Relaxed structures from a DFT study of the reaction O-H* + AlMe2(OiPr) → O-AlMe(OiPr)* + CH4 (first ligand exchange) on Si(100)-(2×1), with one OH and one H on each dimer, and every OH on the same side of the row

They can include metastable forms, forms that only their symmetry keeps from distorting, and reference structures, such as a clean host or a free molecule. Many lattices were held, and may come from another functional. Learned potentials proposed many of the starting structures, and made any amorphous part.

A slab (1 Al, 4 C, 33 H, 5 O and 56 Si atoms), relaxed in r2SCAN+rVV10 with the first 32 atoms held:
99
Lattice="10.8715 0 0 0 10.8715 0 0 0 27.5" pbc="T T F"
H 0.806 0.806 6.006
H 6.239 0.804 6
H 1.912 1.912 6.006
H 7.35 1.914 6
H 3.524 3.524 6.006
H 8.957 3.522 6
H 4.63 4.63 6.006
H 10.068 4.632 6
H 0.804 6.239 6
H 6.242 6.242 6.006
H 7.348 7.348 6.006
H 1.914 7.35 6
H 3.522 8.957 6
H 8.959 8.959 6.006
H 4.632 10.068 6
H 10.066 10.066 6.006
Si 0 0 6.928
Si 5.436 0 6.928
Si 2.718 2.718 6.928
Si 8.154 2.718 6.928
Si 0 5.436 6.928
Si 5.436 5.436 6.928
Si 2.718 8.154 6.928
Si 8.154 8.154 6.928
Si 4.077 1.359 8.287
Si 9.513 1.359 8.287
Si 1.359 4.077 8.287
Si 6.795 4.077 8.287
Si 4.077 6.795 8.287
Si 9.513 6.795 8.287
Si 1.359 9.513 8.287
Si 6.795 9.513 8.287
Si 8.134 0.022 9.645
Si 5.471 2.696 9.64
Si 10.847 2.742 9.641
Si 8.166 5.413 9.645
Si 2.695 5.46 9.64
Si 0.02 8.145 9.646
Si 5.413 8.176 9.642
Si 2.737 10.841 9.64
Si 1.347 1.345 10.909
Si 4.091 4.084 10.904
Si 6.785 6.794 10.929
Si 9.516 9.528 10.936
Si 6.807 1.363 11.082
Si 9.501 4.072 11.075
Si 1.36 6.803 11.07
Si 4.075 9.506 11.079
Si 2.76 2.677 12.181
Si 8.175 8.131 12.233
Si 10.861 0.024 12.276
Si 5.419 5.44 12.26
Si 10.865 5.442 12.447
Si 8.168 2.71 12.501
Si 2.714 8.15 12.486
Si 5.448 10.862 12.46
Si 1.426 3.958 13.593
Si 4.015 1.403 13.708
Si 6.728 4.152 13.72
Si 9.453 6.852 13.74
Si 6.871 9.423 13.689
Si 1.289 9.587 13.723
Si 9.596 1.316 13.814
Si 4.126 6.729 13.78
Si 2.227 0.493 14.935
Si 4.942 3.198 14.914
Si 3.18 4.842 14.855
Si 7.647 5.935 14.945
Si 10.374 8.662 14.938
Si 8.631 10.343 14.948
Si 0.575 2.266 14.992
Si 5.948 7.661 14.96
H 2.627 0.098 16.317
H 5.276 2.87 16.333
H 7.993 5.554 16.345
H 10.746 8.319 16.343
O 0.404 2.892 16.474
O 2.515 5.025 16.452
O 5.491 8.109 16.492
O 8.022 10.621 16.477
H 6.057 8.766 16.915
H 8.596 0.207 17.101
H 3.164 5.232 17.144
H 10.288 6.055 17.135
Al 1.072 4.137 17.502
H 3.213 2.199 17.558
C 10.74 5.569 18.006
H 1.278 1.04 18.572
C 2.956 2.397 18.619
H 9.914 5.198 18.624
H 0.376 6.349 18.584
O 2.15 3.556 18.711
H 4.781 3.501 18.977
H 2.801 0.279 19.075
C 2.197 1.19 19.146
H 4.913 1.764 19.31
C 4.251 2.632 19.378
H 1.929 1.352 20.194
H 4.031 2.826 20.431

A slab (1 Al, 4 C, 33 H, 5 O and 56 Si atoms), relaxed in r2SCAN+rVV10 with the first 32 atoms held:
99
Lattice="10.8715 0 0 0 10.8715 0 0 0 27.5" pbc="T T F"
H 0.806 0.806 6.006
H 6.239 0.804 6
H 1.912 1.912 6.006
H 7.35 1.914 6
H 3.524 3.524 6.006
H 8.957 3.522 6
H 4.63 4.63 6.006
H 10.068 4.632 6
H 0.804 6.239 6
H 6.242 6.242 6.006
H 7.348 7.348 6.006
H 1.914 7.35 6
H 3.522 8.957 6
H 8.959 8.959 6.006
H 4.632 10.068 6
H 10.066 10.066 6.006
Si 0 0 6.928
Si 5.436 0 6.928
Si 2.718 2.718 6.928
Si 8.154 2.718 6.928
Si 0 5.436 6.928
Si 5.436 5.436 6.928
Si 2.718 8.154 6.928
Si 8.154 8.154 6.928
Si 4.077 1.359 8.287
Si 9.513 1.359 8.287
Si 1.359 4.077 8.287
Si 6.795 4.077 8.287
Si 4.077 6.795 8.287
Si 9.513 6.795 8.287
Si 1.359 9.513 8.287
Si 6.795 9.513 8.287
Si 8.132 0.02 9.644
Si 5.462 2.69 9.64
Si 10.85 2.741 9.642
Si 8.179 5.413 9.64
Si 2.693 5.459 9.64
Si 0.015 8.137 9.646
Si 5.414 8.179 9.641
Si 2.739 10.852 9.642
Si 1.357 1.359 10.92
Si 4.076 4.071 10.905
Si 6.8 6.798 10.912
Si 9.505 9.515 10.935
Si 6.798 1.353 11.081
Si 9.514 4.077 11.077
Si 1.356 6.799 11.074
Si 4.079 9.518 11.075
Si 0.005 0 12.247
Si 2.732 2.708 12.232
Si 5.448 5.42 12.209
Si 8.151 8.142 12.253
Si 8.166 2.708 12.473
Si 0.004 5.437 12.473
Si 2.72 8.157 12.465
Si 5.445 10.86 12.485
Si 9.592 1.29 13.74
Si 4.014 1.423 13.724
Si 1.439 4.004 13.705
Si 6.729 4.138 13.698
Si 4.157 6.715 13.676
Si 9.449 6.86 13.734
Si 1.297 9.582 13.727
Si 6.862 9.424 13.751
Si 2.217 0.508 14.938
Si 4.935 3.232 14.917
Si 3.224 4.945 14.918
Si 7.651 5.917 14.923
Si 10.373 8.663 14.94
Si 0.511 2.231 14.952
Si 5.91 7.607 14.963
Si 8.654 10.379 14.967
H 2.589 0.139 16.339
H 5.31 2.886 16.321
H 8.014 5.499 16.311
H 10.762 8.288 16.334
O 0.06 2.685 16.488
O 2.738 5.376 16.454
O 5.299 7.88 16.482
O 8.197 10.816 16.479
H 0.623 3.357 16.89
H 3.279 6.063 16.864
H 5.912 8.163 17.198
H 8.431 7.683 17.319
Al 7.148 10.512 17.77
H 5.045 0.999 18.079
O 7.07 8.886 18.311
C 8.139 7.926 18.354
H 6.445 1.965 18.521
H 6.752 6.278 18.504
C 6.015 0.963 18.588
H 9.705 9.411 18.55
H 8.394 5.897 19.042
C 7.624 6.672 19.031
H 10.164 7.804 19.106
C 9.338 8.519 19.07
H 5.82 0.733 19.639
H 7.334 6.898 20.062
H 9.067 8.788 20.096
